Calculated properties

Crystal & Space group & System & Theory & Result \\
\hline
Ga1 Sc2 Sn3 & #141 & - & MACE-MPA-0 (machine-learned potential) & volume 22.5 Å3/atom \\
La2Pt3HgSn4 & P-4m2 & - & PET-MAD-S 1.6 (machine-learned potential) & volume 23.5 Å3/atom \\
TaAlSi & P3212 & - & MS-B86bl & ΔHf -0.32 eV/atom \\
Te6 V2 Zr1 & #12 & nanosheet, 1-layer slab & rVV10 & ΔHf -0.30 eV/atom \\